Calculated properties

At the r²SCAN+rVV10 level, MnBiCa2Se4 (space group P4/mmm, #123) (remark: the magnetic order is undecided) shows a magnetic moment of 0.00 μB per atom.
According to r²SCAN+D4, 1T-silicon ditelluride (space group P-3m1, #164) has a magnetic moment of 0.00 μB per atom.